DFT results

Within harmonic transition-state theory on rev-vdW-DF2, the dissociation of adsorbed HCOOH into adsorbed COOH and H on O-precovered Ru(0001) (9.8 O atoms per nm²) (cell cross-section 1.02 nm^2) (remark: this method missed its lab check on clean surfaces' barriers; the barrier may be too high, as the path starts above the reactants' lowest state; any barrier to entering the layer is left out) is found to have a decadic logarithm of the reactive sticking coefficient at 300 °C in the absence of blocking by the layer of -5.6.